Zn$_{4}$Te$_{3}$Se (P$\bar{4}$3m, #215) by HSE06 => calculated electronic band gap 2.1 eV